Simulation summary

- otherwise H-covered Si(110), reaction SiCl4(g) → SiCl3* + Cl* (dissociative adsorption) at two bonded surface atoms (bare Si and bare Si), 1.25 nm² cell: r²SCAN+rVV10 (remark: this method missed its lab check on barriers) forward reaction barrier from the adsorbed state 0.38 eV, apparent barrier referenced to separated reactants 0.02 eV, energy barrier of the reverse step 2.28 eV, energetic span of the reaction path (largest rise from any state to a later one) 0.38 eV
- amorphous SiO2 with a surface OH density of 4.1 nm⁻², etch step (*O)SiF3 + H2S(g) → *OH + SiF3(SH)(g) (H2S breaking the last Si-O back bond; once the site has reacted with 2 HF), at the Si that starts bonded to F at 1.56, F at 1.57, F at 1.57 and O at 1.60 Å, whose 1.60 Å bond breaks, 1.45 nm² cell: RPBE//r²SCAN+rVV10 (remark: r2SCAN+rVV10 missed its lab check on barriers; one patch of a glass that a learned potential made; one site of one small amorphous model; the surface is metastable, as it has a lower form) ΔE‡ relative to the adsorbed reactants 1.61 eV, ΔE‡ measured from the separated reactants 1.49 eV, reverse activation energy relative to the adsorbed products 0.90 eV